Relaxed structures from a DFT study of P on B's site at the P core of the 30° Shockley partial in BP (F-43m)

They can include metastable forms and reference structures, such as a clean host or a free molecule. Learned potentials proposed many of the starting structures, and made any amorphous part.

The defect in the dipole's cell (B287P289), relaxed in r2SCAN:
576
Lattice="17.1489 -15.7539 0.7958 16.2748 15.7539 -0.6512 0 0 12.8304" pbc="T T T"
B 10.033 5.549 -0.185
P 10.018 7.535 -0.23
B 22.994 8.194 -0.199
P 13.784 4.909 -0.086
P 19.338 4.911 -0.08
B 15.634 5.563 -0.073
B 21.173 5.574 -0.126
P 15.613 7.528 -0.089
P 21.156 7.529 -0.137
B 11.886 8.189 -0.145
B 17.466 8.18 -0.089
P 17.47 10.144 -0.071
P 11.896 10.164 -0.132
B 13.77 10.808 -0.076
B 19.321 10.796 -0.09
P 12.004 2.278 -0.035
P 17.55 2.289 -0.006
B 13.842 2.944 -0.027
B 19.382 2.95 -0.036
P 13.813 12.774 -0.017
P 19.348 12.759 -0.042
B 15.686 13.432 0.004
P 15.798 -0.333 0.094
B 12.147 0.314 0.092
B 17.626 0.324 0.072
B 10.376 -2.344 0.249
B 21.469 -2.284 0.215
P 10.356 -0.368 0.162
P 23.418 -5.554 0.367
B 8.582 -5.027 0.378
P 8.588 -3.117 0.379
P 25.291 -2.865 0.409
P 6.721 -5.624 0.466
B 25.289 -4.869 0.455
B 4.914 -2.338 0.569
B 27.207 -2.256 0.728
P 4.978 -0.342 0.694
B 3.19 0.338 0.755
P 32.957 -0.336 0.912
P 3.391 2.312 0.885
B 31.141 0.335 0.959
B 5.314 2.954 1.036
P 27.36 -0.285 1.083
P 5.323 4.92 1.101
B 27.589 3.024 1.22
P 27.612 4.965 1.25
B 7.207 5.546 1.274
B 9.076 8.209 1.335
P 25.76 2.395 1.406
B 23.931 5.611 1.37
P 23.922 7.551 1.377
P 9.246 2.248 1.505
B 22.14 2.967 1.504
P 10.992 4.901 1.453
P 16.568 4.907 1.54
P 22.104 4.927 1.465
B 12.845 5.565 1.501
B 18.41 5.563 1.525
P 12.824 7.534 1.476
P 18.39 7.523 1.511
B 14.684 8.185 1.511
B 20.234 8.177 1.48
P 20.234 10.132 1.495
P 14.692 10.152 1.529
B 16.553 10.804 1.542
P 7.696 -0.543 1.605
B 20.407 0.332 1.645
P 14.78 2.288 1.6
P 20.318 2.296 1.568
B 11.073 2.931 1.55
B 16.618 2.944 1.589
P 16.592 12.77 1.595
B 18.45 13.43 1.584
P 14.949 -13.433 1.74
B 16.8 -12.769 1.728
P 13.039 -0.344 1.727
P 18.578 -0.33 1.678
P 24.072 -0.277 1.668
B 9.413 0.29 1.737
B 14.867 0.324 1.692
P 16.855 -10.806 1.79
B 18.718 -10.153 1.806
B 13.177 -10.138 1.843
P 18.737 -8.186 1.839
B 15.029 -7.528 1.836
P 15.018 -5.569 1.831
B 16.863 -4.913 1.82
P 16.824 -2.951 1.779
B 13.119 -2.306 1.795
B 18.667 -2.295 1.776
P 13.185 -8.185 1.865
B 20.601 -7.534 1.892
P 20.598 -5.564 1.873
B 11.321 -4.938 1.887
B 22.461 -4.905 1.935
P 11.295 -2.98 1.854
P 22.43 -2.931 1.867
B 24.281 -2.236 1.924
P 24.361 -8.216 2.041
B 9.496 -7.563 1.965
P 9.492 -5.622 1.974
B 7.662 -2.437 1.973
B 25.757 0.535 1.983
P 26.234 -5.553 2.103
B 5.802 -4.976 2.093
P 5.818 -3.032 2.125
B 28.117 -4.923 2.255
P 28.152 -2.95 2.319
P 2.272 -0.335 2.349
B 6.042 0.298 2.274
B 30.052 -2.314 2.389
B 0.45 0.334 2.398
P 30.236 -0.335 2.548
B 28.458 0.336 2.628
P 6.24 2.26 2.636
P 28.5 2.332 2.766
P 8.15 4.866 2.926
B 26.692 5.618 2.875
B 8.167 2.864 2.978
B 24.831 3.116 2.972
P 24.835 5.016 2.968
B 10.02 5.547 3.014
P 10.012 7.536 2.974
B 23.001 8.184 3.009
P 23.052 2.333 3.112
P 13.784 4.908 3.124
P 19.343 4.91 3.127
B 15.634 5.563 3.137
B 21.179 5.572 3.081
P 15.613 7.527 3.119
P 21.159 7.527 3.071
B 11.882 8.19 3.063
B 17.466 8.18 3.119
P 17.472 10.144 3.135
P 11.893 10.167 3.078
B 13.767 10.809 3.134
B 19.324 10.798 3.115
B 23.089 0.353 3.219
P 12.003 2.278 3.182
P 17.558 2.289 3.202
B 13.843 2.942 3.191
B 19.389 2.948 3.172
P 13.807 12.776 3.194
P 19.359 12.762 3.161
B 15.68 13.432 3.214
P 17.726 -13.436 3.305
B 19.612 -12.775 3.309
P 15.815 -0.333 3.299
P 21.304 -0.318 3.284
B 12.085 0.313 3.321
B 17.645 0.325 3.276
B 14.057 -12.761 3.369
P 14.091 -10.8 3.425
P 19.651 -10.811 3.404
B 15.94 -10.146 3.405
P 15.954 -8.184 3.434
B 17.807 -7.531 3.439
P 17.798 -5.567 3.433
B 14.089 -4.918 3.436
P 14.054 -2.959 3.399
P 19.612 -2.95 3.405
B 15.888 -2.296 3.373
B 21.458 -2.283 3.426
P 10.25 -0.376 3.391
B 21.527 -10.167 3.482
P 10.423 -8.2 3.543
P 21.545 -8.192 3.508
B 12.261 -7.535 3.482
P 12.253 -5.582 3.478
B 19.652 -4.914 3.457
B 10.36 -2.331 3.463
B 23.418 -7.543 3.607
P 23.421 -5.554 3.573
B 8.557 -4.963 3.593
P 8.548 -3.005 3.594
P 25.303 -2.876 3.61
P 6.719 -5.621 3.675
B 25.294 -4.874 3.659
B 4.94 -2.348 3.774
B 27.231 -2.268 3.917
P 5.081 -0.369 3.877
B 3.248 0.325 3.945
B 25.794 0.531 3.869
P 32.938 -0.335 4.136
P 3.373 2.306 4.118
P 27.47 -0.299 4.181
B 31.116 0.334 4.189
B 5.273 2.944 4.222
P 5.31 4.917 4.302
B 27.598 3.03 4.393
P 27.614 4.968 4.447
P 25.782 2.39 4.469
B 7.194 5.545 4.475
B 9.071 8.209 4.543
B 23.93 5.612 4.604
P 23.922 7.552 4.603
P 9.133 2.231 4.679
B 11.008 2.919 4.729
B 22.136 2.969 4.723
P 10.967 4.894 4.654
P 16.569 4.907 4.748
P 22.103 4.928 4.682
B 12.831 5.557 4.706
B 18.411 5.562 4.732
P 12.817 7.529 4.682
P 18.389 7.522 4.718
B 14.681 8.18 4.718
B 20.232 8.175 4.687
P 14.691 10.147 4.735
P 20.229 10.128 4.704
B 16.553 10.801 4.748
P 24.179 -0.272 4.764
P 14.785 2.288 4.806
P 20.316 2.296 4.785
B 16.621 2.944 4.798
P 16.592 12.766 4.798
B 18.45 13.426 4.787
P 14.948 -13.434 4.946
B 16.809 -12.77 4.926
P 13.053 -0.343 4.915
P 18.569 -0.331 4.903
B 14.876 0.323 4.887
B 20.391 0.331 4.876
P 16.856 -10.806 4.995
B 18.72 -10.153 5.009
B 13.177 -10.135 5.045
P 18.74 -8.186 5.044
B 15.028 -7.526 5.042
P 15.018 -5.568 5.039
B 16.862 -4.913 5.028
P 16.823 -2.951 4.988
B 13.121 -2.306 4.997
B 18.664 -2.295 4.987
B 9.286 0.279 4.998
P 13.185 -8.183 5.071
B 20.605 -7.535 5.093
P 20.602 -5.563 5.079
B 11.322 -4.939 5.089
B 22.467 -4.901 5.139
P 11.297 -2.981 5.054
P 22.441 -2.924 5.07
B 24.305 -2.229 5.115
P 24.355 -8.216 5.246
B 9.496 -7.564 5.162
P 9.493 -5.625 5.163
P 26.23 -5.552 5.313
B 5.794 -4.984 5.305
P 5.799 -3.043 5.35
B 7.626 -2.431 5.262
B 28.11 -4.919 5.468
P 28.141 -2.942 5.535
P 2.287 -0.341 5.537
B 5.914 0.312 5.546
B 30.036 -2.31 5.603
B 0.467 0.332 5.588
P 7.619 -0.539 5.663
P 30.148 -0.326 5.78
P 6.18 2.271 5.849
B 28.304 0.359 5.863
P 28.448 2.337 5.97
P 8.129 4.868 6.133
B 26.698 5.607 6.082
B 8.121 2.873 6.184
B 24.895 2.963 6.172
P 24.867 4.935 6.171
B 10.007 5.544 6.221
P 10.006 7.533 6.181
B 22.994 8.193 6.218
P 23.079 2.313 6.314
P 13.777 4.908 6.328
P 19.339 4.911 6.336
B 15.631 5.561 6.343
B 21.174 5.574 6.29
P 15.611 7.526 6.326
P 21.156 7.528 6.28
B 11.879 8.185 6.269
B 17.463 8.178 6.326
P 17.467 10.141 6.344
P 11.892 10.162 6.283
B 13.767 10.805 6.338
B 19.317 10.792 6.324
B 23.224 0.357 6.4
P 11.981 2.276 6.37
P 17.554 2.289 6.411
B 13.829 2.943 6.386
B 19.384 2.95 6.381
P 13.81 12.772 6.396
P 19.338 12.753 6.371
B 15.682 13.428 6.416
P 17.709 -13.437 6.509
B 19.581 -12.778 6.52
P 15.798 -0.334 6.51
P 21.377 -0.321 6.472
B 12.134 0.313 6.504
B 17.626 0.324 6.488
B 14.021 -12.767 6.566
P 14.078 -10.803 6.628
P 19.638 -10.812 6.611
B 15.929 -10.147 6.606
P 15.95 -8.184 6.638
B 17.805 -7.529 6.642
P 17.799 -5.565 6.638
B 14.086 -4.918 6.644
P 14.049 -2.958 6.607
P 19.618 -2.947 6.61
B 15.883 -2.297 6.581
B 21.47 -2.284 6.631
P 10.34 -0.367 6.573
B 21.516 -10.172 6.688
P 21.54 -8.195 6.713
B 12.259 -7.537 6.689
P 12.248 -5.582 6.686
B 19.654 -4.913 6.662
B 10.37 -2.343 6.663
P 10.418 -8.199 6.751
B 23.414 -7.546 6.814
P 23.417 -5.555 6.781
B 8.579 -5.026 6.793
P 8.582 -3.115 6.789
P 25.291 -2.865 6.824
P 6.719 -5.624 6.883
B 25.288 -4.87 6.87
B 4.902 -2.347 6.983
B 27.207 -2.257 7.142
P 4.947 -0.354 7.106
B 3.161 0.332 7.18
P 32.949 -0.339 7.319
P 3.313 2.311 7.33
B 31.134 0.335 7.367
B 5.219 2.954 7.436
P 27.359 -0.286 7.497
P 5.292 4.919 7.514
B 27.588 3.023 7.632
P 27.61 4.964 7.664
B 7.182 5.539 7.689
P 25.76 2.394 7.82
B 23.932 5.61 7.786
P 23.922 7.55 7.793
B 9.068 8.203 7.751
P 9.152 2.237 7.884
B 11.014 2.927 7.935
B 22.142 2.967 7.92
P 10.967 4.897 7.86
P 22.105 4.927 7.881
B 12.83 5.56 7.912
B 18.41 5.563 7.94
P 12.816 7.53 7.889
P 18.389 7.523 7.926
B 14.679 8.181 7.925
B 20.233 8.177 7.895
P 14.688 10.148 7.944
P 20.232 10.133 7.911
P 7.681 -0.547 8.012
P 14.774 2.287 8.01
P 20.32 2.296 7.984
B 16.615 2.944 8.002
P 16.566 4.907 7.954
B 16.549 10.8 7.958
P 16.584 12.764 8.01
B 18.439 13.421 7.998
P 14.922 -13.433 8.133
B 16.753 -12.767 8.105
P 13.034 -0.343 8.139
P 18.579 -0.331 8.093
P 24.072 -0.278 8.083
B 9.388 0.289 8.148
B 14.863 0.323 8.105
B 20.408 0.331 8.061
P 16.838 -10.805 8.194
B 18.7 -10.146 8.208
P 18.73 -8.183 8.248
B 15.028 -7.529 8.249
P 15.018 -5.57 8.245
B 16.863 -4.914 8.234
P 16.824 -2.951 8.194
B 13.116 -2.306 8.209
B 18.667 -2.295 8.191
B 13.175 -10.139 8.256
P 13.184 -8.185 8.279
B 20.596 -7.537 8.297
P 20.597 -5.566 8.286
B 11.32 -4.938 8.301
B 22.46 -4.908 8.35
P 11.292 -2.98 8.268
P 22.43 -2.933 8.283
B 24.281 -2.237 8.339
B 9.496 -7.562 8.38
P 9.491 -5.621 8.389
B 7.651 -2.439 8.381
B 25.758 0.535 8.398
P 24.35 -8.221 8.456
P 26.231 -5.557 8.518
B 5.798 -4.973 8.511
P 5.809 -3.025 8.544
B 28.114 -4.926 8.671
P 28.15 -2.952 8.734
B 6.024 0.273 8.672
B 30.051 -2.316 8.804
P 2.242 -0.352 8.758
B 0.424 0.332 8.806
P 6.252 2.218 8.948
P 30.234 -0.335 8.962
B 28.456 0.336 9.042
P 28.497 2.331 9.18
P 8.136 4.857 9.344
B 26.694 5.617 9.291
B 8.153 2.861 9.423
B 24.835 3.115 9.389
P 24.836 5.016 9.384
B 10.011 5.54 9.433
P 10.007 7.531 9.39
B 23.001 8.185 9.424
P 23.054 2.333 9.528
P 13.777 4.907 9.534
P 19.343 4.91 9.542
B 15.63 5.562 9.549
B 21.179 5.572 9.496
P 15.612 7.527 9.533
P 21.159 7.527 9.486
B 11.879 8.186 9.479
B 17.465 8.181 9.533
P 11.89 10.164 9.493
B 19.326 10.802 9.531
B 23.089 0.353 9.634
P 11.981 2.275 9.581
P 17.556 2.289 9.615
B 13.828 2.941 9.591
B 19.389 2.948 9.586
P 17.472 10.146 9.551
B 13.765 10.807 9.55
P 13.805 12.774 9.611
P 19.358 12.77 9.578
B 15.677 13.431 9.631
P 17.627 -13.433 9.684
B 19.443 -12.759 9.659
P 15.813 -0.333 9.712
P 21.304 -0.319 9.7
B 12.079 0.312 9.731
B 17.644 0.325 9.69
B 14.051 -12.761 9.779
P 14.086 -10.801 9.838
P 19.602 -10.808 9.808
B 15.933 -10.146 9.817
P 15.951 -8.184 9.847
P 17.797 -5.567 9.847
P 14.053 -2.959 9.813
P 19.612 -2.951 9.82
B 15.887 -2.297 9.787
B 21.458 -2.283 9.841
P 10.244 -0.375 9.805
B 21.491 -10.173 9.886
P 21.53 -8.19 9.92
B 12.262 -7.536 9.897
B 17.804 -7.53 9.852
P 12.253 -5.582 9.892
B 14.089 -4.919 9.85
B 19.651 -4.915 9.871
B 10.357 -2.33 9.874
P 10.424 -8.2 9.958
B 23.412 -7.553 10.025
P 23.418 -5.559 9.99
B 8.556 -4.961 10.006
P 8.545 -3.001 10.007
P 25.302 -2.879 10.026
P 6.718 -5.619 10.091
B 25.293 -4.878 10.075
B 4.939 -2.322 10.197
B 27.231 -2.269 10.333
P 5.081 -0.321 10.31
B 3.2 0.316 10.344
B 25.795 0.53 10.286
P 3.067 2.275 10.43
P 27.472 -0.3 10.598
P 32.931 -0.335 10.554
B 31.111 0.334 10.607
P 5.159 2.84 10.742
P 5.295 5.027 10.726
B 27.605 3.029 10.813
P 25.786 2.389 10.887
P 27.617 4.968 10.864
B 7.211 5.525 10.91
B 23.931 5.612 11.019
P 23.922 7.552 11.017
B 9.075 8.205 10.962
P 9.175 2.232 11.12
B 11.03 2.917 11.148
B 22.137 2.969 11.138
P 10.974 4.892 11.072
P 22.103 4.928 11.096
B 12.835 5.557 11.12
B 18.41 5.563 11.145
P 12.819 7.529 11.097
P 18.389 7.523 11.132
B 14.682 8.181 11.132
B 20.232 8.176 11.101
P 20.23 10.131 11.119
P 24.179 -0.272 11.18
P 14.779 2.288 11.215
P 20.315 2.296 11.199
B 16.617 2.944 11.207
P 16.567 4.908 11.16
P 14.692 10.148 11.15
B 16.554 10.802 11.164
P 16.592 12.767 11.215
B 18.451 13.426 11.206
B 16.781 -12.769 11.344
P 13.053 -0.342 11.328
P 18.568 -0.331 11.317
B 14.875 0.323 11.299
B 20.39 0.331 11.291
P 14.933 -13.433 11.365
P 16.842 -10.806 11.411
B 18.702 -10.15 11.425
B 16.862 -4.914 11.444
P 16.822 -2.951 11.403
B 13.121 -2.306 11.411
B 18.664 -2.295 11.402
B 9.302 0.276 11.42
B 13.179 -10.137 11.463
P 13.186 -8.184 11.488
P 18.732 -8.184 11.46
B 15.029 -7.528 11.459
B 20.598 -7.535 11.511
P 15.018 -5.569 11.454
P 20.6 -5.563 11.495
B 11.323 -4.939 11.503
P 11.297 -2.981 11.468
P 22.44 -2.924 11.485
B 24.305 -2.229 11.53
B 9.497 -7.563 11.576
P 9.493 -5.623 11.577
B 22.465 -4.902 11.555
P 24.357 -8.222 11.67
P 26.229 -5.554 11.729
B 5.795 -4.978 11.719
B 7.633 -2.433 11.681
P 5.802 -3.034 11.766
B 28.11 -4.92 11.884
P 28.141 -2.942 11.951
B 30.037 -2.309 12.02
P 2.284 -0.344 11.96
B 0.465 0.332 12.008
B 5.982 0.34 11.984
P 7.649 -0.549 12.098
P 30.15 -0.325 12.2
B 28.307 0.359 12.282
P 6.467 2.244 12.434
P 28.456 2.337 12.395
B 26.699 5.607 12.497
B 24.896 2.963 12.588
P 8.177 4.855 12.573
P 24.868 4.936 12.586
P 23.079 2.314 12.729
B 8.3 2.857 12.708
B 23.224 0.357 12.815
P 17.691 -13.436 12.935
B 19.547 -12.773 12.939
P 21.376 -0.32 12.887
B 14.035 -12.767 12.997
P 19.631 -10.809 13.023
B 15.933 -10.148 13.03
P 14.048 -2.958 13.022
P 19.617 -2.947 13.025
B 15.882 -2.297 12.996
P 14.082 -10.804 13.05
B 21.506 -10.164 13.13
P 15.952 -8.185 13.057
P 21.538 -8.184 13.135
B 12.26 -7.537 13.105
B 17.806 -7.531 13.063
P 12.248 -5.582 13.101
P 17.799 -5.567 13.055
B 14.086 -4.918 13.059
B 19.654 -4.913 13.079
P 10.419 -8.198 13.166
B 23.417 -7.545 13.234
